First-principles data

ordered Ga0.5Al0.5N (P3m1, trigonal) by GW (G₀W₀@PBE) => computed lowest direct bandgap 4.064 eV